| Crystal | Space group | System | Functional | Remark | Result |
|---|---|---|---|---|---|
| reaction Ru(cymene)(tmm)* → Ru(CH2C(CH)CH2)(cymene)* + H* on Ru(0001) precovered with 5.0 O per nm² | - | 1.59 nm² cell, cymene: p-cymene, tmm: trimethylenemethane | harmonic transition-state theory on optB88-vdW//rev-vdW-DF2 | the same calculation in rev-vdW-DF2 missed its lab check on clean surfaces' barriers; the barrier may be too low, as DFT didn't follow the whole path; any barrier to entering the layer is left out; may be too fast, as any rise to the separated fragments isn't counted | common logarithm of the reaction probability per surface collision from the gas phase at 300 °C, layer blocking not included 0.0 |
| SiGe (F-43m) with 6.25% of the Si atoms replaced by Zn (1.5×10²¹ cm⁻³) | - | ordered alloy, periodic dopants in charge state q = 0, undoped lattice parameters from r2SCAN, w/o SOC | DFT-r2SCAN | the same calculation in HSE06 missed its lab check | calculated Eg(charged) − Eg(neutral) for the undoped host with as many holes in jellium 0.064 eV; hole optical mass in the jellium-doped pure host at equal carrier density 0.394 m0; unscreened free-carrier plasma energy of the dopant-free host under p-type jellium doping to the same carrier concentration 3.20 eV |
| reaction Si2H6* → 2 SiH3* on Si-terminated IrSi(011) (axes b < a < c) precovered with 4.4 PF3 per nm² | - | in-plane cell area 1.57 nm² | r2SCAN+rVV10//rev-vdW-DF2 | the same calculation in rev-vdW-DF2 missed its lab check on clean surfaces' barriers; an adsorbed state may be short-lived; only an estimate, as no saddle converged; further bonds break past the saddle | reverse activation barrier from the separately adsorbed products 2.58 eV |
| rutile GeO2 | P42/mnm | Ir on Ge's site, in the growth that favours it most, with chemical potentials relative to the elements of -0.66 eV for Ir and -3.25 eV for Ge | r2SCAN with HSE06 band edges | not checked against measurements | formation energy (charge +2, Fermi level at VBM) -1.43 eV; formation energy (charge +1, Fermi level at VBM) -1.02 eV; formation energy (charge 0, Fermi level at VBM) 0.69 eV; formation energy (charge -1, Fermi level at VBM) 3.76 eV; defect formation energy at mid-gap 0.69 eV |
| an extra Ca atom in amorphous In2O3 | - | charge +2, mean over cells' lowest sites | DFT-r2SCAN | a learned potential made the glass | Bader effective charge of Ca, positive for electron loss 1.58 e; total magnetization 0.0 μ_B |
| amorphous InGaZnO4 of low density (5.24 g/cm³) | - | O atom (of those within 4 Å) whose 1s level changes most at an O vacancy holding one H (charge -1; with two electrons trapped on metals) | r2SCAN ΔSCF | not checked against measurements; a learned potential made the glass; without the cell's charged background, about 0.2 eV higher per unit of positive charge; some sites may ionize in a larger cell; some sites include a lasting rearrangement of the glass; most sites are probably less stable than at charge +1 | ΔBE(O 1s) vs. the defect-free film's O mean, avg. of the 4 sites bonded to 2 In + 2 Zn -0.42 eV; mean shift in O 1s core-electron binding energy (ΔCEBE) across the 5 sites whose first coordination shell is 1 In, 1 Ga and 1 Zn, measured from the O average in the defect-free film -0.37 eV |
| second intermediate in the aqueous cleavage of the Si-N bond of Si(NHSiH3)2(NH2)-NH2 (a cluster model of silicon nitride) by HO2⁻ (keeping its O-O bond) | - | 3 further explicit waters, etchant at 1 mol/L, associative path; at this point: adduct | B3LYP-D4/C-PCM | - | length of the Si–N bond to the leaving group 1.749 Å; silicon–oxygen distance in the new bond 1.760 Å; angle subtended at the central atom by the added group and the leaving group 96 ° |
| hydroxylated (101) face of α-cristobalite SiO₂ with 4.9 OH nm⁻² present as single silanols | - | band of the O-H stretch of hydrogen-bonded OH bonded to Si (the higher in wavenumber of 2 such; one mode per cell) at the reacting site after the step O-SiMe3* + SiH(NMe2)3 → O-SiH(NMe2)2* + SiMe3(NMe2) (earlier: SiMe3(NMe2) binds at O-H and loses NMe2 as HNMe2), in-plane cell area of 1.6 nm² | rev-vdW-DF2 | not checked against measurements; the product may have lower forms | IR intensity per cell from the dynamic dipole normal to the surface 15 km/mol |
| m-zirconium dioxide | - | Cl(O)–Y(Zr), charge -1, spin 1/2, on the O site with 3 Zr at a mean 2.09 Å, about C1 symmetry, nucleus: Zr with 6 O at 2.09 to 2.29 Å and 1 Cl at 2.46 Å, with the most spin | PBEsol on HSE06 geometries | hardly checked against measurements for such a metal; the orbital term is left out, and may be large; the isotropic part lacks core polarization | ⁹¹Zr anisotropic hyperfine coupling constant b (A∥ = a + 2b) 8.59 MHz |
| an O vacancy near the interface of orthorhombic HfO2(100) on amorphous SiO2 | - | 2.1 Å into the amorphous SiO2 from interface 2, at a site bonded to 2 Si | HISS | one site in one model; not converged with the cell's size; the same calculation in HSE06 missed its lab check | CTL (+2/0) relative to the o-HfO₂ VBM 2.07 eV |
| hydroxylated α-Al2O3(0001), with 15.3 bridging OH per nm² | - | ordered monolayer of the aminosilane C15H36N2Si (O-H* + R-SiMe2(NMe2) → O-SiMe2R* + HNMe2, R = 11-aminoundecyl), 3.41 molecules per nm², 2 per cell | BEEF-vdW on rev-vdW-DF2 geometries | not checked against measurements | ΔE_rxn per molecule (vs uncoated surface + gas, negative if favourable) 0.39 eV |
| the gas-phase protolysis ZrH2Cl2 + H2 → ZrH3Cl + HCl | - | - | ωB97X-D3(BJ) | - | reacting Zr-Cl bond length in reactant 1 2.32 Å; Mayer bond order of the first reactant's reacting zirconium–chlorine bond 1.11; Hirshfeld partial charge on the Zr atom of the first reactant 0.67 e; hydrogen-hydrogen internuclear separation in the reacting bond of the second reactant 0.76 Å; H-H Mayer bond order (reacting bond, second reactant) 1.00 |